{"formula": "CH3 adsorbed on Si-terminated tetragonal MoSi2(112) precovered with 6.5 CH3 per nm²", "case": "1.24 nm² cell", "xc": "rev-vdW-DF2", "remark": "the surface itself rearranges; the layer rearranges into a higher form than its reference, and a lower one may exist; the layer has a lower arrangement that the search missed; may include a further rebuilding of the surface", "shortest C–Si bond length between adsorbate and surface [Å]": 1.92, "internal C-H bond length of the adsorbate [Å]": 1.10}
{"formula": "adsorbed CH2CHCH2 on Ni–Si-terminated NiSi(010) (lattice constants ordered b < a < c)", "xc": "rev-vdW-DF2", "shortest C–Si bond length between adsorbate and surface [Å]": 1.92, "longest intra-adsorbate C-H bond length [Å]": 1.14, "largest C-C bond length inside the adsorbate [Å]": 1.56}
{"formula": "EtCpH adsorbed on Si-terminated NiSi2(111) precovered with 13.0 Si per nm²", "case": "1.15 nm² cell, EtCpH: 1-ethylcyclopentadiene", "xc": "rev-vdW-DF2", "remark": "the surface itself rearranges", "shortest C–Si bond length between adsorbate and surface [Å]": 1.95, "largest C-C bond length inside the adsorbate [Å]": 1.56}
{"formula": "HCO/Si-covered δ-Ni2Si(100) (b < a < c, Ni-terminated, 15.3 Si/nm²)", "case": "1.05 nm² cell", "xc": "rev-vdW-DF2", "shortest C–Si bond length between adsorbate and surface [Å]": 1.95, "shortest O–Si bond length between adsorbate and surface [Å]": 1.68, "internal C-H bond length of the adsorbate [Å]": 1.11, "internal C-O bond length of the adsorbate [Å]": 1.43}